DFT results

Within HSE06@PBE, GeSiN2O in Cc (+2% uniaxial strain along [010], other dimensions held) is found to have a computed bandgap energy of 5.30 eV.

Within PBE, ordered Sn0.5Si0.5O2 in C2 (at 1.5 GPa) is found to have a cell volume per atom of 17.4 Å³ per atom.

Na2H3CO4F in P2_1/m (biaxial ε∥ = +2%, (010) plane) was studied in r2SCAN, where its strain energy equals 2.218 meV per atom and its average in-plane stress (σxx + σyy)/2 (tensile > 0) equals 2.223 GPa.

Within GW (G₀W₀@PBE), Ag3NbS4 in P-43m is found to have a computed lowest direct band-gap energy E_dir of 3.224 eV.

SbVC2 in P6_3mc was studied in PBEsol, where its cell volume per atom equals 14.0 Å³ per atom.

NbVC2 in P-6m2 was studied in PBE, where its softest optical mode frequency at q = 0 (negative if unstable) equals 275.9 cm⁻¹.

Within MACE-MPA-0 (machine-learned potential), Y2Si3N4O3 in P-42_1m is found to have a Hill shear modulus of 92.96 GPa, a VRH-averaged elastic modulus E of 235.3 GPa, an elastic modulus C11 of 307.7 GPa, an elastic modulus C12 of 121.5 GPa, an elastic modulus C13 of 91.06 GPa and an elastic modulus C33 of 287.4 GPa.

Within PBEsol, AlInO3 in R3 (biaxial ε∥ = +2.25%, (0001) plane) is found to have a strain energy of 14.12 meV per atom and an average in-plane stress (σxx + σyy)/2 (tensile > 0) of 9.307 GPa.

Within LDA, ordered Ge0.125Si0.875 in R3m is found to have a cell volume per atom of 20.3 Å³ per atom.

Within PW91, PtHfSi2 in Pmn2_1 is found to have a computed bandgap energy of 0.00 eV.

Li2AlBZrO6 in R3m was studied in MACE-MPA-0 (machine-learned potential), where its softest optical mode frequency at q = 0 (negative if unstable) equals -213.6 cm⁻¹.

NbWS4 in Cm was studied in rev-vdW-DF2, where its ρ equals 6.092 g/cm3, its average nearest-neighbor distance equals 2.427 Å, its cell length a equals 12.17 Å, its b equals 3.252 Å, its unit-cell parameter c equals 5.647 Å and its ∠(a, c) of the conventional cell equals 98.94 °.